{"compound": "ScZrBi", "space_group": "I4/mmm", "system": "(001) surface", "method": "r2SCAN+rVV10", "surface energy [J/m²]": 0.88}
{"compound": "MnPt₇ intermetallic", "space_group": "No. 225", "system": "(211) slab", "method": "r2SCAN meta-GGA", "surface energy [J/m²]": 1.99}